| Formula | System | Method | Remark | Result |
|---|---|---|---|---|
| F-transfer step from adsorbed RuOF4 to the Ru(0001) surface, RuOF4* → RuOF3* + F* | - | RPBE//rev-vdW-DF2 | - | activation barrier from the adsorbed reactant 0.14 eV; energy of the transition state relative to the gas-phase reactant -2.84 eV |
| MoO2Cl2(a) → MoO2Cl(a) + Cl(a) on the Mo(110) surface with a preadsorbed zinc density of 14.3 atoms/nm² | A = 1.12 nm² | RPBE//rev-vdW-DF2 | - | activation barrier from the adsorbed reactant 0.15 eV; energy of the transition state relative to the gas-phase reactant 0.18 eV; energy of the transition state less that on the clean surface, both relative to the gas 2.58 eV |
| H-transfer step from adsorbed CCH2CH2C to the Ir(211) surface, CCH2CH2C* → CCH2CHC* + H* | - | r2SCAN+rVV10//rev-vdW-DF2 | the same calculation in rev-vdW-DF2 missed its lab check | activation barrier from the adsorbed reactant 0.89 eV |
| reaction RhCp(CO)2* → RhCp(CO)* + CO* on Rh(111) precovered with 10.2 O per nm² | A = 1.57 nm² | RPBE//rev-vdW-DF2 | the reactant is unbound in this method, so this means little | activation barrier from the adsorbed reactant 0.25 eV |